First-principles data

AlAsSe [P2$_{1}$/m, monoclinic]; LDA; volume per atom: 24.9 A^3/atom